Calculated properties

When a Cl atom (in Cl3HMoS; bonded to Mo; one of 3 alike) of the adsorbed product of the step O-MoCl4* + H2S → O-MoCl3(SH)* + HCl (earlier: MoCl5 binds at O-H and loses Cl as HCl) on low-cristobalite SiO2 (101) facet terminated by single silanols at 4.9/nm² (coverage = 0.61/nm2) is calculated with r2SCAN ΔSCF on r2SCAN+rVV10 geometries (remark: not checked against measurements; the product may have lower forms), the Cl 2p3/2 core-level shift with respect to H-bound Cl in gaseous HCl is -2.53 eV, the initial-state contribution to the Cl 2p3/2 core-level shift relative to Cl bonded to H in gas-phase HCl is 0.17 eV and the screening term in ΔEB(Cl 2p3/2) relative to H-bound Cl in HCl(g) is -2.70 eV.
When the reaction CH3NCH2* → CH2NCH2* + H* on Mo/Si-terminated tetragonal MoSi2(110) is calculated with optB88-vdW//rev-vdW-DF2 (remark: the same calculation in rev-vdW-DF2 missed its lab check), the intrinsic activation energy of the surface step, from the adsorbed reactant is 1.00 eV and the apparent activation energy relative to the gas-phase reactant is -1.09 eV.
We ran HSE06 ΔSCF on r2SCAN+rVV10 geometries on an O atom (in CH2O2; bonded to C, and to Si of the surface) of reacted HCOOH (inserted into a surface Si-Si bond) on silicon (100) surface in the 2×1 reconstruction with one chlorine atom bonded to each dimer atom (coverage = 0.85/nm2) (remark: other products may be lower) and found that its O 1s XPS peak position on a binding-energy scale zeroed at the adsorbate-free surface's vacuum level and calibrated with one measured line is 537.34 eV.
We ran HSE06 on r2SCAN+rVV10 geometries on Ti substituting for Hf at the 180° domain wall on (100) in ferroelectric orthorhombic (Pca2_1) Hf0.5Zr0.5O2 (with the tetragonal pattern reversed and the polar layers in register, cations ordered in planes that alternate along c, charge 0, defect at (0, 0, 0) of the non-polar parent's cell, one defect per 51 Å² of wall, wall moving with oxygen crossing the cation plane) (remark: not checked against measurements) and found that its energy barrier for moving the defect-free domain wall over the same wall area is 0.106 eV.
We ran r2SCAN molecular dynamics on the recoil ejection of Cl from the surface of chlorinated monoclinic HfO2(-111), with 2.3 terminal Cl and 6.9 bridging Cl per nm² (kick 25° from the outward normal at a random open azimuth to the Cl atom, which has 1 Cl-Hf bond to the surface and is outermost, 1.31 nm² cell at 0 K) (remark: not checked against measurements) and found that its estimated final outward KE of ejected Cl following a recoil of 6.752 eV is 0.62 eV and its estimated final outward KE of ejected Cl following a recoil of 8.483 eV is 1.94 eV.
When the reaction AlMe2(OiPr) → AlMe(OiPr)* + Me* (AlMe2(OiPr) = isopropoxodimethylaluminium) on Cu native-oxide surrogate, Cu2O(100) with 5.6 bridging OH per square nanometer (lateral cell area: 1.43 nm²) is calculated with rev-vdW-DF2//r2SCAN+rVV10 (remark: not checked against measurements), the energy change from isolated reactants to adsorbed products, surface annealed is -1.31 eV.
When Mo(321) with adsorbed CHCHCCCHO is calculated with rev-vdW-DF2, the q_ads (Bader) is -2.38 e, the ΔWF on adsorption, 1.11 nm² per adsorbate is -0.25 eV and the highest harmonic vibrational frequency of the adsorbate is 3026 cm^-1.
We ran LAK on r2SCAN geometries on chlorine-doped β-Ga2O3 (C2/m) at a doping level of 6.3×10²⁰ cm⁻³ (1.11% of the oxygen sites) (periodic array of neutral dopants, site beside 3 Ga (1 of them tetrahedral), at the undoped r2SCAN lattice, no spin-orbit coupling) (remark: not checked against measurements) and found that its electron–dopant scattering potential (rms matrix element × cell volume) for states 0.56 Å⁻¹ apart and 0.92 eV from the band edge is 31 eV Å³.
When Cu3Al (Pmmn) (r2SCAN structure, axes a < c < b) is calculated with r2SCAN + Boltzmann transport with a constant mean free path (remark: this method missed its lab check), the effective carrier density derived from the magnitude of the averaged Hall coefficient at 295 K is 13.0 ×10²² cm⁻³ and the ratio of Hall mobility to mean free path (in nm) at 295 K is 0.626 cm² V⁻¹ s⁻¹.
We ran r²SCAN on the substitutional Ti-P pair (both on Al sites) in Al (Fm-3m) (108 atoms in the defect-free supercell) (remark: not checked against measurements; only an order of magnitude, with no vibrational entropy) and found that its log10 of the equilibrium association constant K = [XY]/([X][Y]) in dilute solution at 100 °C (pair and free-solute concentrations per host atom) is 3.6 and its log10 of the equilibrium association constant K = [XY]/([X][Y]) in dilute solution at 400 °C (pair and free-solute concentrations per host atom) is 2.6.
When gaseous YCl (name: yttrium monochloride) is calculated with B2GP-PLYP-D3(BJ)//ωB97X-D3(BJ) (remark: not checked against measurements), the vertical ionization energy is 6.55 eV, the IP_ad is 6.52 eV, the vertical electron affinity is 0.35 eV, the EA (adiabatic) is 0.48 eV and the anion vertical electron detachment energy (VEDE) is 0.58 eV.
We ran RPBE + defect scattering theory on Ga on Ru's site in Ru (P63/mmc) and found that its orientationally averaged specific residual resistivity (dilute limit) is 7.19 μΩ cm per at.%.
When the O-site N dopant in a-InGaZnO4 (on O site, pre-defect bond distances 1.83 Å to Ga and 2.11/2.18/2.27 Å to In, EC − EF = 0, w.r.t. ½N2 and ½O2) is calculated with r²SCAN (remark: a learned potential made the glass; not checked against measurements, and a related check on crystals missed; a single hole may be bound too weakly; one site in one model), the E_f (q = 0) is 5.00 eV.
We ran PBEsol on r2SCAN+rVV10 geometries on tetragonal (P4mm) PbTiO3(001) sandwiched between RuO2-terminated SrRuO3(001) electrodes under short-circuit conditions (abrupt interfaces, cubic-phase perovskite SrRuO3 strained to match a single-domain, PbO-terminated film of 13 cation planes) (remark: the same calculation in r2SCAN+rVV10 missed its lab check; a band edge is near the Fermi level in r2SCAN+rVV10, so carriers may spill into the film; includes any change in the interface's bonding) and found that its ferroelectric modulation of the electron barrier height (polarisation away from minus towards the electrode) is 0.96 eV.
When an O vacancy with added NH near the interface of amorphous Al2O3 on amorphous InGaZnO4 (2.4 Å into the amorphous InGaZnO4 from interface 1) is calculated with TASK (remark: one site in one model; the glass itself may hold the carrier; the same calculation in HSE06 missed its lab check), the +2/0 CTL referenced to the VBM of amorphous InGaZnO4 is 0.05 eV.
We ran r²SCAN on one excess Pb atom in hydrogenated a-SiCN at 39 at.% H (0 charge state, average over supercells) (remark: the glass is a bond-switching model; charge or spin leaves the guest in some cells; an electronic state is unsure) and found that its QTAIM charge of Pb at the transition state of migration is 0.76 e, its total spin moment at the transition state (TS) of the hop is 0 μB, its shortest interatomic distance to Pb at the migration transition state is 2.13 Å and its strain energy of the amorphous host at the migration saddle point is 3.76 eV.
When substitutional Al on the Zr sublattice paired with a single Zr vacancy in Zr3Al (Pm-3m) is calculated with PBEsol + transition-state theory with r2SCAN vibrations (remark: the same calculation in r2SCAN missed its lab check on diffusion in compounds), the log10 of the defect diffusion coefficient in cm²/s at 300 °C is -11.3.
When Cl in place of one N atom 4.3 Å below the TiN(100) surface is calculated with rev-vdW-DF2 (remark: this method missed its lab check on pure metals), the substitution energy (Cl taken from gaseous HCl minus ½ H2, N returned to gaseous NH3 minus 3/2 H2) is 4.46 eV.
When the polar Pca2₁ phase of Hf0.5Zr0.5O2 with 18.8 cat.% Al and compensating vacancies on 4.69% of O sites (zero external stress, random alloy modelled by one Hf13Zr13Al6O61 SQS) is calculated with r2SCAN+rVV10, the effective coordination number (ECN) of O is 3.0 and the average length of bonds to O is 2.059 Å.
We ran LAK on r2SCAN geometries on an O atom (bonded to 4 Zn at 1.87 to 2.15 Å) in amorphous oxide with a metal composition of In:Ga:Zn = 2:1:2 (sample 2, generated by quenching, no defect introduced) (remark: such values missed their lab check; a learned potential made the glass) and found that its ¹⁷O quadrupole coupling constant (C_Q) is -1.98 MHz.
We ran RPBE-D3//r2SCAN+rVV10 on AlMe2Cl adsorbed on hydroxylated anatase TiO2(001), with 4.7 terminal OH per nm² (non-dissociative adsorption, θ = 0.78 nm⁻²) (remark: not checked against measurements; the real surface's reconstruction is left out; at best metastable, as a reacted form is lower in r2SCAN+rVV10) and found that its binding energy relative to ½ (Me2AlCl)2 in the gas phase (negative = more stable than the free molecule) is -0.87 eV.
When an In atom (bonded to 6 O; 2.98 Å from the defect) at interstitial H (charge -1; as a hydroxyl; nearest metals Zn at 2.2 Å, In at 2.4 Å, Zn at 2.5 Å, In at 2.6 Å and Zn at 2.6 Å) in amorphous In-Zn mixed oxide with a molar In-to-Zn ratio of 1:3 is calculated with LAK on r2SCAN geometries (remark: such values missed their lab check, which had only other elements; a learned potential made the glass; it may ionize in a larger cell; metals trap two of the electrons, and in HSE06 such forms are almost never as stable as charge +1; includes a lasting rearrangement of the glass; the sign means little, as η is near 1), the ¹¹⁵In C_Q is -78 MHz.
We ran r²SCAN on an O atom (bonded to 2 Ga and 1 Zn; 2.48 Å from the defect) at an O vacancy holding one H (charge -1; as H on metal; the missing O was bonded to 1 In and 2 Ga; nearest metals Zn at 1.7 Å, In at 1.8 Å, In at 2.3 Å, In at 2.4 Å and Ga at 3.5 Å) in amorphous oxide with a metal composition of In:Ga:Zn = 4:1:1 (remark: such values missed their lab check; a learned potential made the glass; metals trap two of the electrons, and in HSE06 such forms are almost never as stable as charge +1) and found that its ¹⁷O quadrupole coupling constant (C_Q) is 5.49 MHz and its electric-field-gradient (EFG) asymmetry η is 0.36.
When a pair of neutral Mn and Rb atoms in vacuum (lowest electronic state found, relative to the separated-atom limit) is calculated with scalar-relativistic ωB97M-V (remark: not checked against measurements), the potential energy of interaction with the atoms 2 Å apart is 3.510 eV, the potential energy of interaction with the atoms 2.2 Å apart is 2.223 eV, the potential energy of interaction with the atoms 2.4 Å apart is 1.491 eV, the potential energy of interaction with the atoms 2.6 Å apart is 1.050 eV, the potential energy of interaction with the atoms 2.8 Å apart is 0.794 eV and the potential energy of interaction with the atoms 3 Å apart is 0.421 eV.